Computed values

Crystal, Symmetry, Functional, Remark, "E_mix (ref. CdZn2SeTe2 and HgZn2SeTe2, both P2) [meV/atom]"
CdHgZn4Se2Te4, P2, DFT-HSE06, doubtful: it includes the strain energy of another functional's geometry, 0.055